DFT results

| formula | space group | functional | plasma frequency [eV] | rms Fermi velocity [×10⁵ m/s] | resistivity times mean free path [×10⁻¹⁶ Ω m²] | lowest plasma frequency [eV] | highest plasma frequency [eV] | resistivity times mean free path along best axis [×10⁻¹⁶ Ω m²] |
|---|---|---|---|---|---|---|---|---|
| Al<sub>8</sub>La<sub>3</sub>Ca | R3m | r2SCAN meta-GGA | 3.10 | 3.45 | 19.3 | 2.99 | 3.15 | 18.2 |
| Co<sub>5</sub>ZrSc<sub>4</sub> | P4/mmm | r2SCAN meta-GGA | 4.19 | 5.43 | 16.1 | 3.79 | 4.38 | 14.7 |